Calculated properties

Hf7 Nb1 Si8 (No. 47) / PBE / density of states within about 0.4 eV of the Fermi level 0.510 states/eV per atom
BiAsTa2O4S4, sheet / PBEsol / mean distance to the nearest neighbour 2.108 Å / height between the outermost atoms 2.679 Å / lattice constant a 6.694 Å / lattice constant b 12.87 Å / mean distance from the As site to its 3 nearest neighbours 2.302 Å
Pb2ZrSnO6 (Amm2), -1% biaxial strain in the (100) plane / PBE0@PBE / calculated smallest direct gap 4.475 eV
Cu1 La2 S6 Ti1 (No. 225) / r2SCAN (remark: doubtful: it includes the strain energy of another functional's geometry) / energy of formation -1.5 eV per atom
Co1 Ni2 W1 (No. 216) / EAM (force field) (remark: without LO-TO splitting) / top optical phonon 256 cm⁻¹
B2 Fe1 (No. 62) / r2SCAN / lowest optical phonon at the zone centre (negative if imaginary) 248.0 cm⁻¹
Sn3Ge4Si3 (Cm), -3% biaxial strain in the (001) plane, other dimensions held / r2SCAN / density of states within about 0.2 eV of the Fermi level 0.067 states/eV per atom / energy relative to the unstrained cell 24.67 meV/atom / mean in-plane stress, positive in tension -5.411 GPa
ordered Sr$_{0.5}$Ca$_{0.5}$NbO$_3$ (No. 123) / PBE / density of states within about 0.2 eV of the Fermi level 0.238 states/eV per atom
Al1 O3 Sc1 (No. 161) / r2SCAN / hole mass (harmonic mean over directions) 1.129 m_e
ordered Hf$_{0.25}$Zr$_{0.25}$Ti$_{0.5}$S$_2$ (No. 6), (001)-plane biaxial strain: -3.6%, cell clamped out of plane / CHGNet 0.3.0 (machine-learned potential) / energy relative to the unstrained cell 28.01 meV/atom / mean in-plane stress, positive in tension -7.038 GPa
Cu2 Si4 Ta1 Y1 (No. 99) / MACE-MPA-0 (machine-learned potential) / energy of formation -0.4 eV per atom
C3 Nb3 Y1 (No. 187), -1.5% biaxial strain parallel to (0001) / PET-OMAD-S (machine-learned potential) (remark: doubtful: it relaxed to a cell whose proportions differ from the given one's by over 8%) / energy relative to the unstrained cell 4.638 meV/atom / mean in-plane stress, positive in tension -2.239 GPa
Bi1 Sb1 Se3 (No. 71) / LDA / density of states within about 0.2 eV of the Fermi level 0.530 states/eV per atom
ordered CdS$_{0.5}$Se$_{0.5}$ (No. 156), uniaxial strain ε = -0.75% along [0001] / Stillinger-Weber (force field) / energy relative to the unstrained cell 0.462 meV/atom / uniaxial stress, positive in tension -0.748 GPa
Hf3ZrTiN5 (Imm2), +1.5% biaxial strain in the (001) plane, other dimensions held / r2SCAN / mean distance to the nearest neighbour 2.239 Å / shortest distance from Zr to its first shell of neighbours 2.266 Å / longest distance from Zr to its first shell of neighbours 2.326 Å
CdSc2SnO6 (P-6m2), at 9 GPa / MACE-MPA-0 (machine-learned potential) / volume 13 Å³ per atom
ordered In$_{0.5}$Al$_{0.5}$As (No. 31) / RPBE+D3 / volume 26 Å³ per atom
Co2Al9 (P21/c) / SevenNet-0 (machine-learned potential) / volume 15 Å³ per atom
Si4GeC3 (P-43m), -2% uniaxial strain along [111] / PBE / calculated band gap 0.0 eV
Se5 Ta1 V1 (No. 6), pressurized to 9 GPa / PET-OMAD-S (machine-learned potential) / volume 18 Å³ per atom
S (No. 154), uniaxial strain ε = +3% along [1$\bar{1}$00] / PET-MAD-S 1.6+D3(BJ) (machine-learned potential) / lowest optical phonon at the zone centre (negative if imaginary) 114.4 cm⁻¹
Cr1 Ni1 O4 (No. 63) / r2SCAN (remark: doubtful) / calculated band gap 1.2 eV
ordered Sn$_{0.375}$Si$_{0.625}$ (No. 35) / GFN1-xTB (tight binding) (remark: without LO-TO splitting) / top optical phonon 462 cm⁻¹
ordered Ge$_{0.125}$Si$_{0.875}$ (No. 146) / PBEsol / volume 18 Å³ per atom